First-principles data

Compound & Space group & System & Functional & Remark & Defect formation energy [eV] \\
\hline
Bi2Sb2SeTe5 & C2/m & neutral Sb vacancy, 40-atom cell, from the pure elements & HSE06+D3(BJ) & doubtful: it includes the strain energy of another functional's geometry & 3.0 \\
BaMg11Zn & P-1 & neutral Zn-on-Mg antisite (next to 2 Ba, 9 Mg and 1 Zn), 26-atom cell, from the pure elements & vdW-DF-cx & doubtful: it includes the strain energy of another functional's geometry & 0.1 \\
V$_5$Mn$_6$Al & Immm, no. 71 & neutral manganese monovacancy (v$_{Mn}$) (next to 2 Al, 6 Mn and 6 V), 24-atom cell, from the pure elements & GGA-PBEsol & - & 2.4 \\
Zr$_3$Co$_8$Zn & Cm, no. 8 & neutral zirconium monovacancy (V$_{Zr}$) (next to 12 Co and 4 Zr), 36-atom cell, from the pure elements & r²SCAN & - & 2.1 \\